We ran rev-vdW-DF2 on one P atom filling a monovacancy 4.6 Å beneath the Pt(111) surface and found that its P height above the topmost atoms of the clean surface is -4.02 Å, its off-center displacement of P is 0.68 Å, its P–Pt NN distance is 2.33 Å, its Bader charge on P is 0.46 e and its maximal displacement magnitude among host atoms is 0.23 Å.
When the Si-terminated CoSi2(111) surface with one Si atom at 1.5 Å depth replaced by P is calculated with rev-vdW-DF2, the P height above the topmost atoms of the clean surface is -1.46 Å, the off-center displacement of P is 0.00 Å, the P–Co NN distance is 2.25 Å, the P–Si NN distance is 2.66 Å, the Bader charge on P is -0.31 e and the maximal displacement magnitude among host atoms is 0.07 Å.
We ran rev-vdW-DF2 on one P atom filling a monovacancy 4.5 Å beneath the Ti(0001) surface (remark: magnetic, but relaxed without spin) and found that its P height above the topmost atoms of the clean surface is -4.54 Å, its off-center displacement of P is 0.01 Å, its P–Ti NN distance is 2.73 Å, its Bader charge on P is -1.78 e and its maximal displacement magnitude among host atoms is 0.28 Å.
We ran rev-vdW-DF2 on P in place of one Al atom 2.5 Å below the Al/Sc-terminated Al3Sc(111) surface and found that its P height above the topmost atoms of the clean surface is -2.61 Å, its off-center displacement of P is 0.11 Å, its P–Sc NN distance is 2.65 Å, its P–Al NN distance is 2.87 Å, its Bader charge on P is -1.53 e and its maximal displacement magnitude among host atoms is 0.30 Å.
When P substituting for one Ti atom at a depth of 0.4 Å in Si/Ti-terminated TiSi(210) (axes b < c < a) is calculated with rev-vdW-DF2, the P height above the topmost atoms of the clean surface is -0.60 Å, the off-center displacement of P is 0.76 Å, the P–Si NN distance is 2.33 Å, the P–Ti NN distance is 2.50 Å, the Bader charge on P is -1.00 e and the maximal displacement magnitude among host atoms is 0.20 Å.
When P in place of one Mo atom in the top plane of the Mo(111) surface is calculated with rev-vdW-DF2, the P height above the topmost atoms of the clean surface is -0.08 Å, the off-center displacement of P is 0.08 Å, the P–Mo NN distance is 2.46 Å, the Bader charge on P is -0.83 e and the maximal displacement magnitude among host atoms is 0.09 Å.
When P in place of one Ir atom 4.6 Å below the stepped Ir(211) surface is calculated with rev-vdW-DF2, the P height above the topmost atoms of the clean surface is -4.84 Å, the off-center displacement of P is 0.32 Å, the P–Ir NN distance is 2.49 Å, the Bader charge on P is 0.18 e and the maximal displacement magnitude among host atoms is 0.04 Å.
We ran rev-vdW-DF2 on the Si-terminated (112) slab of tetragonal MoSi2 with P substituted at one Si site 4.4 Å below the surface and found that its P height above the topmost atoms of the clean surface is -4.37 Å, its off-center displacement of P is 0.03 Å, its P–Mo NN distance is 2.53 Å, its P–Si NN distance is 2.63 Å, its Bader charge on P is -0.65 e and its maximal displacement magnitude among host atoms is 0.09 Å.
We ran rev-vdW-DF2 on the NiSi(111) slab with one P atom substituted at the Ni site 4.0 Å below its Ni/Si-terminated surface (lattice parameters b < a < c) and found that its P height above the topmost atoms of the clean surface is -4.02 Å, its off-center displacement of P is 0.38 Å, its P–Si NN distance is 2.29 Å, its P–Ni NN distance is 2.48 Å, its Bader charge on P is -1.12 e and its maximal displacement magnitude among host atoms is 0.37 Å.
When P in place of one W atom 2.2 Å below the W(110) surface is calculated with rev-vdW-DF2, the P height above the topmost atoms of the clean surface is -2.15 Å, the off-center displacement of P is 0.03 Å, the P–W NN distance is 2.60 Å, the Bader charge on P is -0.74 e and the maximal displacement magnitude among host atoms is 0.10 Å.
When P in place of one Co atom in the top plane of the ferromagnetic Co(0001) surface is calculated with rev-vdW-DF2, the P height above the topmost atoms of the clean surface is -0.01 Å, the off-center displacement of P is 0.01 Å, the P–Co NN distance is 2.42 Å, the Bader charge on P is -0.52 e, the change in the slab's magnetic moment is -2.5 μB and the maximal displacement magnitude among host atoms is 0.03 Å.
When P in place of one N atom 2.1 Å below the TiN(100) surface is calculated with rev-vdW-DF2, the P height above the topmost atoms of the clean surface is -2.02 Å, the off-center displacement of P is 0.12 Å, the P–Ti NN distance is 2.22 Å, the Bader charge on P is -1.28 e and the maximal displacement magnitude among host atoms is 0.37 Å.
We ran rev-vdW-DF2 on Si-terminated NbSi2(10-12) with one Nb atom 1.2 Å below the surface replaced by P (P displaced from the lattice site after relaxation) and found that its P height above the topmost atoms of the clean surface is 0.09 Å, its off-center displacement of P is 2.29 Å, its P–Si NN distance is 2.25 Å, its P–Nb NN distance is 2.56 Å, its Bader charge on P is -0.90 e and its maximal displacement magnitude among host atoms is 1.16 Å.
We ran rev-vdW-DF2 on Cu(111) with one top-layer Cu atom replaced by P and found that its P height above the topmost atoms of the clean surface is 0.01 Å, its off-center displacement of P is 0.01 Å, its P–Cu NN distance is 2.53 Å, its Bader charge on P is -0.48 e and its maximal displacement magnitude among host atoms is 0.03 Å.
We ran rev-vdW-DF2 on Si-terminated TaSi2(10-12) with one Ta atom 0.8 Å below the surface replaced by P (P displaced from the lattice site after relaxation) and found that its P height above the topmost atoms of the clean surface is 0.68 Å, its off-center displacement of P is 2.05 Å, its P–Si NN distance is 2.29 Å, its P–Ta NN distance is 2.62 Å, its Bader charge on P is -0.71 e and its maximal displacement magnitude among host atoms is 0.79 Å.
When interstitial P in the subsurface of Si-terminated C54-TiSi2(111) (axes a < b < c, 1.5 P atoms/nm², most stable site 2.15 to 4.3 Å deep) is calculated with rev-vdW-DF2 (remark: the clean surface is partly reconstructed; metastable, as a structure with a displaced host atom lies over 1 eV lower), the P height above the topmost atoms of the clean surface is -3.33 Å, the P–Si NN distance is 2.22 Å, the P–Ti NN distance is 2.49 Å and the Bader charge on P is -1.76 e.
When Al-terminated NiAl(100) with one Ni atom 4.3 Å below the surface replaced by P is calculated with rev-vdW-DF2, the P height above the topmost atoms of the clean surface is -4.04 Å, the off-center displacement of P is 0.26 Å, the P–Ni NN distance is 2.36 Å, the P–Al NN distance is 2.57 Å, the Bader charge on P is -1.65 e and the maximal displacement magnitude among host atoms is 0.32 Å.
We ran rev-vdW-DF2 on the Si-terminated PtSi(011) surface with one Si atom at 5.1 Å depth replaced by P (lattice parameters b < a < c) and found that its P height above the topmost atoms of the clean surface is -5.03 Å, its off-center displacement of P is 0.02 Å, its P–Pt NN distance is 2.43 Å, its P–Si NN distance is 2.93 Å, its Bader charge on P is 0.14 e and its maximal displacement magnitude among host atoms is 0.05 Å.
We ran rev-vdW-DF2 on one P atom filling a single Si vacancy in the top atomic layer of the Si-terminated (021) facet of ZrSi2 (axes c < a < b) and found that its P height above the topmost atoms of the clean surface is -0.13 Å, its off-center displacement of P is 0.13 Å, its P–Si NN distance is 2.27 Å, its P–Zr NN distance is 2.75 Å, its Bader charge on P is -1.25 e and its maximal displacement magnitude among host atoms is 0.07 Å.
When atomic P on the Al-terminated θ-CuAl2(001) surface (most favorable site, 1.4 P atoms nm⁻²) is calculated with rev-vdW-DF2, the P height above the topmost atoms of the clean surface is 1.79 Å, the P–Al NN distance is 2.34 Å and the Bader charge on P is -1.76 e.